Simulation summary

| compound | symmetry | system | theory | remark | result |
|---|---|---|---|---|---|
| 3C-carborundum | - | erbium substituting for carbon | r2SCAN | a lower state may be missing; the spin is unsure | number of unpaired non-4f electrons (q = 0) 1 |
| rutile SnO2 | P42/mnm | Gd on Sn's site | r2SCAN | - | number of unpaired non-4f electrons (q = 0) 1; number of unpaired non-4f electrons (q = -1) 0.0 |
| diamond cubic Si | Fd-3m, no. 227 | substitutional gadolinium dopant (Gd_Si) | r2SCAN | - | number of unpaired non-4f electrons (q = +1) 0.0; number of unpaired non-4f electrons (q = 0) 1; number of unpaired non-4f electrons (q = -1) 0.0 |